DFT results

WMoS2Se2 (Pmn21), Sc substituting for W, 1 in 4 by DFT-PBEsol (remark: doubtful: it includes the strain energy of another functional's geometry) → substitution energy 0.22 eV
(11-20) ordered Ba0.5Ca0.5CuSi surface (No. 164), 8.2 Å film by vdW-DF3-opt1 (remark: doubtful: it includes the strain energy of another functional's geometry) → surface energy 1.09 J/m²
ScIn2Se4 (No. 166) by BEEF-vdW → volume 29.7 Å³ per atom
(010) Pb2CdSe2Te surface (No. 71), 9.1 Å film by hybrid DFT (HSE06) → calculated band gap 0.88 eV
Y2ZrZn3 (No. 164), neutral Zr-on-Y antisite defect, 36-atom cell by DFT (r2SCAN) (remark: doubtful: the result may have an error that comes from the set-up or the analysis) → mean outward shift of the defect site's first shell of neighbours -0.055 Å
LaLu3W6O24 (No. 1) by DFT (r2SCAN) → density 7.736 g/cm³, mean distance to the nearest neighbour 1.863 Å, lattice constant a 6.824 Å, lattice constant b 6.829 Å, lattice constant c 11.32 Å, mean distance from La to its 8 nearest neighbours 2.470 Å
C14 HfFe2, Ti-on-Hf substitution, 1 in 12 by DFT-PBEsol (remark: doubtful) → substitution energy 0.12 eV
Heusler ScCu2Ga (Fm-3m), W substituting for Sc, 1 in 8 by DFT (r2SCAN) → density of states within about 0.4 eV of the Fermi level 0.293 states/eV per atom